Computed values

| formula | symmetry | case | theory | result |
|---|---|---|---|---|
| beta-Ge3N4 | P63/m | As on Ge's site, in equilibrium with the phases into which the crystal would decompose | r²SCAN with HSE06 band edges | ΔH_f (E_F = E_VBM + E_g/2) 1.85 eV |
| iron chromium telluride FeCr2Te4 | C2/m | (100) face, outermost layer half a layer of Cr, subsurface 2 Te | r2SCAN | vacuum work function 5.3 eV |